Calculated properties

GeSi2N4 (space group Pm), -0.8% biaxial strain in the (001) plane; PBE; mean electron effective mass: 0.42 electron masses
ZrTi3V2N6 (space group Pmm2), +1.6% biaxial strain in the (001) plane, other dimensions held; PET-MAD-S 1.6 (machine-learned potential); energy relative to the unstrained cell: 9.022 meV/atom; mean in-plane stress, positive in tension: 9.008 GPa